When Pd3Rh3SbBi5 in No. 8 (+2.4% axial strain in the [010] direction) is calculated with DFT (PBE), the cell length a is 13.45 angstrom, the unit cell dimension b is 4.349 angstrom, the unit-cell edge length c is 9.161 angstrom, the mass density is 11.17 g/cm^3, the mean nearest-neighbour distance is 2.775 angstrom and the smallest first-neighbour distance of rhodium is 2.724 angstrom.
We ran DFT (PBE) on Hf5ZrCN5 in No. 156 (at 8 GPa) and found that its cell length a is 3.205 angstrom, its unit-cell edge length c is 15.67 angstrom, its mass density is 12.69 g/cm^3, its mean nearest-neighbour distance is 2.256 angstrom and its average Zr-site bond length (6 nearest neighbors) is 2.281 angstrom.
When TaNb3AsP3 in No. 25 (+0.75% axial strain in the [100] direction) is calculated with DFT (PBEsol), the cell length a is 3.359 angstrom, the unit cell dimension b is 3.350 angstrom, the unit-cell edge length c is 11.35 angstrom, the mass density is 8.159 g/cm^3, the mean nearest-neighbour distance is 2.528 angstrom and the smallest first-neighbour distance of tantalum is 2.519 angstrom.
When Co2GeSi in P21 (+3% uniaxial strain along [100]) is calculated with DFT (PBE), the cell length a is 4.672 angstrom, the unit cell dimension b is 4.497 angstrom, the unit-cell edge length c is 4.511 angstrom, the mass density is 7.660 g/cm^3, the mean nearest-neighbour distance is 2.340 angstrom and the smallest first-neighbour distance of cobalt is 2.318 angstrom.
We ran DFT (PBEsol) on AuAg3In2 in No. 187 and found that its cell length a is 4.727 angstrom, its unit-cell edge length c is 5.728 angstrom, its mass density is 11.24 g/cm^3, its mean nearest-neighbour distance is 2.763 angstrom, its smallest first-neighbour distance of silver is 2.729 angstrom and its longest Ag bond length in the first coordination shell is 3.090 angstrom.
When ordered Ta0.2Nb0.8N in No. 38 (under biaxial strain of +2.25% in the (001) plane) is calculated with r2SCAN meta-GGA, the cell length a is 2.944 angstrom, the unit cell dimension b is 3.017 angstrom, the unit-cell edge length c is 25.25 angstrom, the mass density is 9.220 g/cm^3, the mean nearest-neighbour distance is 2.237 angstrom and the smallest first-neighbour distance of nitrogen is 2.217 angstrom.
When ordered InP0.4Sb0.6 in No. 44 (+1% axial strain in the [010] direction) is calculated with r2SCAN meta-GGA, the cell length a is 4.453 angstrom, the unit cell dimension b is 22.45 angstrom, the unit-cell edge length c is 6.250 angstrom, the mass density is 5.322 g/cm^3, the mean nearest-neighbour distance is 2.653 angstrom and the smallest first-neighbour distance of phosphorus is 2.567 angstrom.
When CdZnSeTe in No. 156 is calculated with DFT (PBEsol), the cell length a is 4.264 angstrom, the unit-cell edge length c is 7.132 angstrom, the mass density is 5.684 g/cm^3, the mean nearest-neighbour distance is 2.587 angstrom, the smallest first-neighbour distance of zinc is 2.551 angstrom and the longest Zn bond length in the first coordination shell is 2.627 angstrom.
We ran DFT (PBEsol) on 6H-SiC in P63mc (started as P63mc) and found that its cell length a is 3.079 angstrom, its unit-cell edge length c is 15.11 angstrom, its mass density is 3.221 g/cm^3, its mean nearest-neighbour distance is 1.885 angstrom and its shortest Si nearest-neighbor distance is 1.884 angstrom. Measurements on it find a = 3.081, c = 15.17 Å (6H, 300 K) and a density of 3.2 g/cm³ (α (6H)).
When HfZr3O8 in Amm2 (-1.5% biaxial strain in the (001) plane) is calculated with DFT (PBE), the cell length a is 3.561 angstrom, the unit cell dimension b is 7.118 angstrom, the unit-cell edge length c is 10.61 angstrom, the mass density is 7.166 g/cm^3, the mean nearest-neighbour distance is 2.059 angstrom and the smallest first-neighbour distance of hafnium is 2.049 angstrom.
We ran DFT (PBE) on Zn2FeSi in Fm-3m (at 12 GPa) and found that its cell length a is 5.816 angstrom, its mass density is 7.249 g/cm^3, its mean nearest-neighbour distance is 2.518 angstrom and its average Fe-site bond length (8 nearest neighbors) is 2.518 angstrom.
When ordered ZnSe0.5Te0.5 in No. 160 (under biaxial strain of -2.4% in the (0001) plane) is calculated with DFT (PBEsol), the cell length a is 4.042 angstrom, the unit-cell edge length c is 82.35 angstrom, the mass density is 5.770 g/cm^3, the mean nearest-neighbour distance is 2.482 angstrom, the smallest first-neighbour distance of tellurium is 2.555 angstrom and the longest Te bond length in the first coordination shell is 2.621 angstrom.
We ran DFT (PBEsol) on Fe8CuNi3 in P-3m1 (at 4 GPa) and found that its cell length a is 2.470 angstrom, its unit-cell edge length c is 24.78 angstrom, its mass density is 8.707 g/cm^3, its mean nearest-neighbour distance is 2.470 angstrom, its smallest first-neighbour distance of nickel is 2.470 angstrom and its longest Ni bond length in the first coordination shell is 2.475 angstrom.
When HgSiNP in No. 187 is calculated with rev-vdW-DF2, the cell length a is 3.796 angstrom, the unit-cell edge length c is 6.296 angstrom, the mass density is 5.783 g/cm^3 and the mean nearest-neighbour distance is 2.192 angstrom.
When ZrW2Mo in No. 10 (at 10 GPa) is calculated with DFT (PBE), the cell length a is 2.795 angstrom, the unit cell dimension b is 4.530 angstrom, the unit-cell edge length c is 5.271 angstrom, the mass density is 14.05 g/cm^3, the mean nearest-neighbour distance is 2.730 angstrom and the smallest first-neighbour distance of zirconium is 2.745 angstrom.
When LaLi2GaO4 in No. 12 (at 10 GPa) is calculated with DFT (PBEsol), the cell length a is 11.21 angstrom, the unit cell dimension b is 3.140 angstrom, the unit-cell edge length c is 5.662 angstrom, the mass density is 5.301 g/cm^3, the mean nearest-neighbour distance is 1.931 angstrom and the average Ga-site bond length (6 nearest neighbors) is 2.037 angstrom.